MS1 run on In2Ag2Se3S (space group Pc, no. 7) (remark: doubtful: it includes the strain energy of another functional's geometry) finished: ΔH_mix relative to AgInS2 (Pna21) and AgInSe2 (Pna21) = 1.339 meV atom⁻¹